Calculated properties

[HSE06] tetragonal SrMg4Ge3 [#123], neutral Ge vacancy (8-fold site), 32-atom cell: DOS near E_F (about ±0.4 eV) = 0.197 states/eV per atom
[PBEsol] SrAu4ZnIn [I-4m2]: DOS near E_F (about ±0.4 eV) = 0.329 states/eV per atom
[r2SCAN] rhombohedral HfZn3Ga3 [#166], Ni-on-Zn substitution, 8.33% Ni: DOS near E_F (about ±0.4 eV) = 0.355 states/eV per atom
[OFR2] monoclinic Rh3IrGe4 [#6], neutral interstitial C atom, 32-atom cell: DOS near E_F (about ±0.4 eV) = 0.295 states/eV per atom
[r2SCAN] orthorhombic PuOsB4 [#65], neutral B vacancy (site 3 of 3), 24-atom cell (remark: not the ground state): DOS near E_F (about ±0.4 eV) = 0.437 states/eV per atom, spin polarization P close to the Fermi level = 49.54 %, total magnetization of the cell = 17.06 μ_B, maximum local spin moment = 4.497 μ_B
[r²SCAN+rVV10] 1T-SiTe2 [P-3m1], Cl substituting for Te, 1 in 18: DOS near E_F (about ±0.4 eV) = 0.331 states/eV per atom
[WC] triclinic Pt7In3 [#2]: DOS near E_F (about ±0.4 eV) = 0.537 states/eV per atom
[r²SCAN+SOC] monoclinic Ta4Nb4AsP7 [#8], Hf-on-Ta substitution (site 2 of 4), 1 in 8: DOS near E_F (about ±0.4 eV) = 0.295 states/eV per atom
[r2SCAN] orthorhombic Hf3GaN [#63], neutral Ga vacancy, 30-atom cell: DOS near E_F (about ±0.4 eV) = 0.524 states/eV per atom
[PBEsol] L12 titanium trialuminide, Mo-on-Al substitution, 1 in 24: DOS near E_F (about ±0.4 eV) = 0.505 states/eV per atom
[HSE12] orthorhombic ruthenium diboride: DOS near E_F (about ±0.4 eV) = 0.113 states/eV per atom
[SCAN+rVV10] C15 TiCo2, Pb-on-Ti substitution, 1 in 8: DOS near E_F (about ±0.4 eV) = 1.310 states/eV per atom
[PBEsol] MgZrCo2 [Fm-3m], neutral Co-on-Zr antisite, 32-atom cell: DOS near E_F (about ±0.4 eV) = 0.713 states/eV per atom, spin polarization P close to the Fermi level = -9.41 %, total magnetization of the cell = 4.95 μ_B, maximum local spin moment = 1.905 μ_B
[TASK] tetragonal ZrPd9Au2 [#123]: DOS near E_F (about ±0.4 eV) = 0.769 states/eV per atom
[HSE06] rhombohedral CeZnPO [#166]: DOS near E_F (about ±0.4 eV) = 0.000 states/eV per atom, maximum local spin moment = 0.887 μ_B
[TASK] tetragonal Ti3NbMoAl3 [#99], Ga-on-Al substitution (next to 4 Al, 4 Nb and 4 Ti), 1 in 12: DOS near E_F (about ±0.4 eV) = 0.786 states/eV per atom
[optB88-vdW] Cr2MoVN4 [P-6m2], Al substituting for Cr, 25% Al: DOS near E_F (about ±0.4 eV) = 0.438 states/eV per atom
[HSE06] B20 nickel monosilicide [#198], W-on-Si substitution, 1 in 16: DOS near E_F (about ±0.4 eV) = 0.297 states/eV per atom
[optB88-vdW] trigonal Ru3RhPt [#156]: DOS near E_F (about ±0.4 eV) = 1.086 states/eV per atom
[HSE06] rock-salt zirconium monocarbide [#225], B-on-C substitution, 1 in 16: DOS near E_F (about ±0.4 eV) = 0.144 states/eV per atom
[r2SCAN] W3B2 [P4/mbm], neutral W vacancy (6-fold site), 30-atom cell: DOS near E_F (about ±0.4 eV) = 0.391 states/eV per atom
[PBEsol] rhombohedral SrPdZnGa [#160], neutral Pd-on-Ga antisite defect, 32-atom cell: DOS near E_F (about ±0.4 eV) = 0.474 states/eV per atom
[rev-vdW-DF2] hexagonal LaPtAs [#194], Al-on-As substitution, 1 in 12: DOS near E_F (about ±0.4 eV) = 0.365 states/eV per atom
[HSE06] tetragonal Zr3Au [#123]: DOS near E_F (about ±0.4 eV) = 0.660 states/eV per atom